DFT results

crystal, space group, system, functional, remark, electron affinity [eV]
monoclinic InAl₂P₃ (010) surface, Cc, 11.9 Å film, r2SCAN, -, 4.07
orthorhombic AgC₄N₃ (silver tricyanomethanide), Ima2, "ultrathin sheet, 2 layers", r2SCAN+D4, -, 2.63
InGaSSe, P3m1, "sheet, 1 layer", r2SCAN+D3(BJ), doubtful, 4.34
orthorhombic BaSrCdPBi (010) surface, Cmc2₁, 17.0 Å film, HSE06, -, 2.11
hexagonal AlTiSiN (10-10) surface, P6₃mc, 4.9 Å film, SOGGA, doubtful: a label or description may not fit the structure that was computed, 3.69
orthorhombic LuGaO₃ (100) surface, -, 8.3 Å film, HSE06, -, 3.15
orthorhombic KHS (potassium hydrogen sulfide), Cmcm, "(100) slab, 7.0 Å film", PBEsol, -, 1.36
BaCdOS, -, "thin (11-20)-oriented layer, about 8 Å thick (on the ordered crystal's own axes), with Pb for the outermost Ba", r2SCAN, -, 2.86
monoclinic MgPbS₂ (100) surface, C2/m, 22.5 Å film, PBEsol, -, 3.20
trigonal Ca₂PbI₆, P-31m, "ultrathin sheet, 2 layers", r2SCAN, -, 2.86
tetragonal NaAg₂AsO₄ (100) surface, I-42m, 9.9 Å film, LDA, -, 5.31
orthorhombic ordered CdSe₀.₅Te₀.₅ (010) surface, Pmn2₁, 8.9 Å film, LDA, -, 4.48
cubic Fr₂Se (110) surface, Fm-3m, 8.9 Å film, HSE06, -, 1.72
monoclinic Ca₂ZrSnS₆ (010) surface, P2₁/c, 3.5 Å film, PBEsol, -, 4.43
orthorhombic HgZnSeTe (100) surface, Pmn2₁, 8.5 Å film, LDA, -, 4.11
monoclinic CoFCl, P2₁/m, "ultrathin sheet, 2 layers", r2SCAN, -, 5.06
trigonal CeTi₂O₆ (11-20) surface, P-31m, 10.1 Å film, HSE12, -, 4.13
rhombohedral InAl₃P₂As₂ (11-20) surface, R3m, 4.0 Å film, PBEsol, -, 3.78
orthorhombic ordered Mg₀.₅Zn₀.₅Se (100) surface, Pmn2₁, 10.2 Å film, HLE17, -, 4.23
monoclinic MgLu₂TiO₆ (010) surface, P2₁/c, 11.1 Å film, r2SCAN+rVV10, -, 2.92
monoclinic LiMnF₄ (110) surface, P2₁/c, 8.5 Å film, HISS, -, 4.69
Sr2ZrTiO6, I4/m, "(100) surface, 8.4 Å film", r2SCAN, -, 2.92
orthorhombic PdF₄ (palladium tetrafluoride), Fdd2, "(100) slab, 13.8 Å film", HISS, -, 8.58
K2MgH4, I4/mmm, "(001) surface, 13.4 Å film", HSEsol, -, 0.63